Calculated properties

reaction Al(CH3)* → Al* + CH3* on Al-terminated γ-TiAl(110) precovered with 11.0 C per nm², surface cell area 1.37 nm²
functional: rev-vdW-DF2
remark: the layer has a lower arrangement that the search missed; the saddle has no imaginary mode on a rigid slab; the surface itself rearranges; counts from the reactant's rearranged layer; may include a further rebuilding of the surface
Al-C distance in the transition state (breaking bond): 3.35 Å
zero-point correction to the forward barrier: -0.03 eV

hexagonal germanium dioxide, N(O)–Y(Ge) complex, Q = 0, S = 1, ~C1
functional: r²SCAN on HSE06 geometries
net spin on all the Ge atoms: 0.00 electrons
net spin on all the N atoms: 1.85 electrons
net spin on all the O atoms: 0.16 electrons
net spin on all the Y atoms: -0.01 electrons

otherwise clean (110)-oriented InP surface, reaction AsHC(CH3)3* → AsH* + H* + CH2C(CH3)2(g) (β-hydride elimination; the group's β H atom goes to a surface P atom that is bonded to its site) at two bonded surface atoms (In-AsHC(CH3)3 and P-H), 1.47 nm² surface cell
functional: transition-state theory on rev-vdW-DF2//r²SCAN+rVV10
remark: not checked against measurements; a lower path may exist
log10 of the rate constant of crossing the barrier in s⁻¹ (400 °C): -2.7
log10 of the rate constant of crossing the barrier in s⁻¹ (550 °C): 0.5
log10 of the rate constant of crossing the barrier in s⁻¹ (700 °C): 2.7

Al(CH3)3(a) + WO2Cl2(a) → Al(CH3)3Cl(a) + WO2Cl(a) on a W(110) surface
functional: harmonic transition-state theory on r²SCAN+rVV10//rev-vdW-DF2
remark: the same calculation in rev-vdW-DF2 missed its lab check on barriers; a pose with a barely broken bond is lower; close to its periodic image, so may depend on the cell's size; only an estimate, as no saddle converged; further bonds break past the saddle
log10 of the forward rate constant in s⁻¹ (200 °C, per site at unit coverages): -6.3
log10 of the forward rate constant in s⁻¹ (300 °C, per site at unit coverages): -2.9
log10 of the forward rate constant in s⁻¹ (400 °C, per site at unit coverages): -0.5